Computed values

Compound	Symmetry	Theory	Result
hexagonal Mn$_3$Ge	P6$_3$/mmc	LDA	atomic volume 11 Å3/atom
β-dipotassium sulfate	-	r2SCAN	elastic stiffness constant C$_{33}$ 60.6 GPa; elastic stiffness constant C$_{44}$ 14.0 GPa; elastic stiffness constant C$_{66}$ 20.6 GPa
Zr$_2$InC MAX phase	-	PBE0	formation enthalpy -0.9 eV atom⁻¹
alpha-lithium zinc orthophosphate	-	HSEsol	computed band gap 6.3 eV